SSc3Se2 [Immm, No. 71] (uniaxial strain ε = +2% along [001]) was studied in r2SCAN, where its longest Se–X distance (X = first-shell neighbor) equals 2.868 angstrom and its average transverse strain equals -0.580 %. HfSnPt2Se8 (hafnium tin platinum selenide) [P2/m, No. 10] (uniaxial strain ε = -2.4% along [100]) was studied in r²SCAN+D3(BJ), where its longest Se–X distance (X = first-shell neighbor) equals 2.689 angstrom and its average transverse strain equals 0.694 %. Within r2SCAN, CdCu2GeSe3Te [Cm, No. 8] (uniaxial strain ε = -0.5% along [010]) is found to have a longest Se–X distance (X = first-shell neighbor) of 2.678 angstrom and an average transverse strain of 0.165 %. Within r2SCAN, MgS2Se4Zn5 [Cm, No. 8] (uniaxial strain ε = -1% along [001]) is found to have a longest Se–X distance (X = first-shell neighbor) of 2.557 angstrom and an average transverse strain of 0.256 %. Within r2SCAN, BaYCuSe3 (barium yttrium copper selenide) [Cmcm, No. 63] ((001)-plane biaxial strain: -1%) is found to have a longest Se–X distance (X = first-shell neighbor) of 2.834 angstrom and a strain perpendicular to the (001) plane of 0.497 %. Within r²SCAN+D3(BJ), Ga2InSeTe2 [Cm, No. 8] ((001)-plane biaxial strain: +1.5%) is found to have a longest Se–X distance (X = first-shell neighbor) of 2.671 angstrom and a strain perpendicular to the (001) plane of -0.867 %. Within r²SCAN+D3(BJ), Hf2SSe5Ti [Cm, No. 8] (under an applied pressure of 3 GPa) is found to have a longest Se–X distance (X = first-shell neighbor) of 2.651 angstrom and a ΔV/V of -7.052 %. AsClSe [C2/m, No. 12] (under an applied pressure of 2 GPa) was studied in rVV10, where its longest Se–X distance (X = first-shell neighbor) equals 2.596 angstrom and its ΔV/V equals -5.681 %. Within HSE06, GeLi2Se3 [Imm2, No. 44] ((001)-plane biaxial strain: +1%) is found to have a longest Se–X distance (X = first-shell neighbor) of 2.641 angstrom and a strain perpendicular to the (001) plane of -1.108 %. PtSSe [C2/m, No. 12] ((100)-plane biaxial strain: +2.4%) was studied in r²SCAN+D3(BJ), where its longest Se–X distance (X = first-shell neighbor) equals 2.528 angstrom and its strain perpendicular to the (100) plane equals -2.059 %. S4Se2Ti3 [C2/m, No. 12] (under an applied pressure of 4 GPa) was studied in r²SCAN+D3(BJ), where its longest Se–X distance (X = first-shell neighbor) equals 2.522 angstrom and its ΔV/V equals -8.295 %. ordered MgSe0.125S0.125Te0.75 [Pm, No. 6] (uniaxial strain ε = +2% along [010]) was studied in HSE06, where its longest Se–X distance (X = first-shell neighbor) equals 2.597 angstrom and its average transverse strain equals -0.699 %. Within r2SCAN, Ag2GeHgSe2Te2 [Fmm2, No. 42] is found to have a longest Se–X distance (X = first-shell neighbor) of 2.822 angstrom. InAlSe3 (indium aluminum selenide) [C2/m, No. 12] (under an applied pressure of 1.5 GPa) was studied in r²SCAN+D3(BJ), where its longest Se–X distance (X = first-shell neighbor) equals 2.786 angstrom and its ΔV/V equals -4.666 %. P2Se [P21/m, No. 11] ((001)-plane biaxial strain: -1.5%) was studied in r²SCAN+D3(BJ), where its longest Se–X distance (X = first-shell neighbor) equals 2.303 angstrom and its strain perpendicular to the (001) plane equals 0.723 %. scandium(III) selenide [Pnma, No. 62] ((001)-plane biaxial strain: +4.5%) was studied in HSE06, where its longest Se–X distance (X = first-shell neighbor) equals 3.088 angstrom and its strain perpendicular to the (001) plane equals -3.978 %. Within r²SCAN+D3(BJ), ordered Zr0.75Ti0.25Se0.5Te1.5 [P2/m, No. 10] ((001)-plane biaxial strain: +2%) is found to have a longest Se–X distance (X = first-shell neighbor) of 2.710 angstrom and a strain perpendicular to the (001) plane of -0.802 %. TiSn3Se8 (titanium tin selenide) [P2/m, No. 10] (uniaxial strain ε = +3.6% along [100]) was studied in r²SCAN+D3(BJ), where its longest Se–X distance (X = first-shell neighbor) equals 2.787 angstrom and its average transverse strain equals -1.196 %. ordered Ca2SiSe3.5S0.5 [Pm, No. 6] ((100)-plane biaxial strain: +1.6%) was studied in r2SCAN, where its longest Se–X distance (X = first-shell neighbor) equals 2.293 angstrom and its strain perpendicular to the (100) plane equals -1.040 %. Within r²SCAN+D3(BJ), ordered SnS1.5Se0.5 [P-1, No. 2] ((100)-plane biaxial strain: +0.8%) is found to have a longest Se–X distance (X = first-shell neighbor) of 2.694 angstrom and a strain perpendicular to the (100) plane of -0.612 %. Within r2SCAN, FrAgCu2Se2 [C2/m] (-2% biaxial strain in the (010) plane) is found to have a longest Se–X distance (X = first-shell neighbor) of 2.523 angstrom. BaHgSe2 (barium mercury selenide) [Amm2, No. 38] (uniaxial strain ε = +2% along [100]) was studied in r2SCAN, where its longest Se–X distance (X = first-shell neighbor) equals 2.664 angstrom and its average transverse strain equals -0.529 %. CdCu2SeSnTe3 [Cm, No. 8] (uniaxial strain ε = -3% along [010]) was studied in r2SCAN, where its longest Se–X distance (X = first-shell neighbor) equals 2.675 angstrom and its average transverse strain equals 0.921 %. ordered Cd0.5Zn0.5S0.5Se0.5 [Pmm2, No. 25] ((001)-plane biaxial strain: -1.2%) was studied in r2SCAN, where its longest Se–X distance (X = first-shell neighbor) equals 2.624 angstrom and its strain perpendicular to the (001) plane equals 1.535 %. Cs2TiSe3 (cesium titanium selenide) [Cmcm, No. 63] was studied in HSE06, where its longest Se–X distance (X = first-shell neighbor) equals 2.526 angstrom. Within r2SCAN, Pb3Sn3Se2Te4 [C2/m] (-1.5% biaxial strain in the (010) plane) is found to have a longest Se–X distance (X = first-shell neighbor) of 3.195 angstrom and a strain perpendicular to the (010) plane of 0.934 %. AgGaO8Se2 [C2/m, No. 12] ((001)-plane biaxial strain: -2%) was studied in r2SCAN, where its longest Se–X distance (X = first-shell neighbor) equals 1.663 angstrom and its strain perpendicular to the (001) plane equals 1.621 %. Within r2SCAN, Be2CdS2Se [Imm2, No. 44] (uniaxial strain ε = +0.8% along [100]) is found to have a longest Se–X distance (X = first-shell neighbor) of 2.241 angstrom and an average transverse strain of -0.174 %. Be3HgS2Se2 [Pmm2, No. 25] ((001)-plane biaxial strain: +1.6%) was studied in r2SCAN, where its longest Se–X distance (X = first-shell neighbor) equals 2.261 angstrom and its strain perpendicular to the (001) plane equals -1.451 %. Within r²SCAN+rVV10, GaSSeTl [C2/m, No. 12] (uniaxial strain ε = -1.5% along [100]) is found to have a longest Se–X distance (X = first-shell neighbor) of 2.889 angstrom and an average transverse strain of 1.214 %. SnGeSSe [Pmmn] (at 1 GPa) was studied in PBEsol, where its longest Se–X distance (X = first-shell neighbor) equals 2.885 angstrom and its ΔV/V equals -1.631 %. Within r²SCAN+D3(BJ), S3Se2TeZr3 [Cm, No. 8] ((001)-plane biaxial strain: -0.75%) is found to have a longest Se–X distance (X = first-shell neighbor) of 2.710 angstrom and a strain perpendicular to the (001) plane of 0.360 %.